DFT results

With rev-vdW-DF2, we obtain for the band of the symmetric Si-C stretch of CH3 bonded to Si (mixed with the Al-N stretch of N bonded to three Al and Si; skeletal bend at Al bonded to four N; the higher in wavenumber of 2 such; one mode per cell) at the reacting site after the step SiMe3(NMe2) → SiMe3* + NMe2* on bare AlN(10-10) (0.9 nm² cell) (remark: the product may have lower forms) a mean length of the stretching bonds of 1.879 Å.
Calculations on Hf(NH3)I4* → HfI4* + NH3* on Hf/N-terminated HfN(100) with optB88-vdW//rev-vdW-DF2 (remark: the same calculation in rev-vdW-DF2 missed its lab check; only an estimate, as no saddle converged) yield an activation barrier from the adsorbed reactant of 0.92 eV.
With r2SCAN with HSE06 band edges + a polaron self-interaction correction, we obtain for the point defect Sc_Ti in rhombohedral BaTiO3 [R3m] (remark: a charge may not be stable; such peaks were too low in GaN; this method missed its lab check on levels) an emission peak if radiative (electron capture at charge 0) of 2.62 eV.
With r2SCAN+rVV10, we obtain for the etch step (*Si)SiF3 + H2O(g) → *SiH + SiF3(OH)(g) (H2O breaking the last Si-Si back bond; once the site has reacted with 2 F2) on Si(110) with a monolayer of F (one on each outermost Si atom) (periodic slab with a lateral area of 1.25 nm²) (remark: its k-points omit Γ, so the gap may be too wide) a highest occupied level of the slab (before the step, relative to vacuum) of -7.05 eV and a lowest unoccupied level of the slab (before the step, relative to vacuum) of -5.03 eV.
Calculations on the first intermediate in the aqueous cleavage of the Ge-O bond of Ge(OH)3-OSiH3 (a cluster model of SiGe's oxide) by HF (6 further explicit waters, etchant at 1 mol/L, associative path; at this point: adduct) with ωB97M-V/SMD//B3LYP-D4 yield a Ge-O Wiberg bond order (bond to the leaving group) of 0.56, an intrinsic atomic orbital charge on the central Ge of 1.76 e, an intrinsic atomic orbital charge on the leaving O of -0.99 e and a Ge-F Wiberg bond order (new bond) of 0.44.
Calculations on the point defect Te_O in monoclinic HfO2 (charge -1, spin 1/2, on the O site with 3 Hf at a mean 2.08 Å, about C1 symmetry, nucleus: O with 3 Hf at 2.05 to 2.24 Å, 2.24 Å from the atom with the most spin) with DD-PBE0 on HSE06 geometries yield an isotropic ¹⁷O hyperfine coupling a of -2.21 MHz, an axial ¹⁷O hyperfine coupling b (A∥ = a + 2b) of -2.23 MHz, a quadrupole coupling eQVzz/h of ¹⁷O of 1.95 MHz and a net spin on the atom (in its Voronoi cell) of 0.046 electrons.
Calculations on an O atom (bonded to 3 Ga; 2.86 Å from the defect) at interstitial H (charge -1; as H on metal; nearest metals Ga at 1.5 Å, Ga at 2.7 Å, Ga at 2.8 Å, Ga at 2.9 Å and Ga at 3.1 Å) in a-InGaO (In:Ga = 1:5) with HSE06 on r2SCAN geometries (remark: such values missed their lab check; a learned potential made the glass; usually not the lowest form at this charge) yield a quadrupole coupling C_Q of ¹⁷O of 5.63 MHz.
Calculations on gaseous SbCl2(OtBu) (name: (tert-butoxo)dichloroantimony) with ωB97M-V//ωB97X-D3(BJ) yield a Sb 5p share of the extra electron's orbital in the relaxed anion of 77 %, a Cl 3p share of the extra electron's orbital in the relaxed anion of 14 % and a root-mean-square radius of the extra electron's orbital in the relaxed anion of 1.9 Å.